Formula; Space group; Functional; Lowest optical phonon at the zone centre (negative if imaginary) [cm⁻¹]; Mean electronic relative permittivity; Long-wavelength refractive index (mean over directions)
BaSiTe3; P-1; r2SCAN+D4; 25.68; 7.416; 2.723